r²SCAN+rVV10 shifted to the HSE06 gap run on NaTl3Pu2Se6 (space group C2/m) finished: refractive index extrapolated to infinite wavelength = 3.14, high-frequency dielectric constant = 9.83, index of refraction at 589 nm = 2.76, optical anisotropy Δn in the long-wavelength limit = 0.224, birefringence at 589 nm = 0.539, direct absorption onset at α = 1 μm⁻¹ = 0.96 eV